{"formula": "VFeAs2", "sg": "Pmc21", "xc": "r2SCAN", "largest atomic moment [μB]": 2.58, "magnetisation [T]": 0.00, "size of the spin polarisation at Fermi level [%]": 0.00, "lead of parallel spins over the best other order [meV per magnetic atom]": -38}
{"formula": "Mn3Nb6O11", "sg": "P-3m1", "xc": "r2SCAN", "remark": "the magnetic order is undecided", "largest atomic moment [μB]": 4.14, "magnetisation [T]": 0.24, "lead of parallel spins over the best other order [meV per magnetic atom]": -46}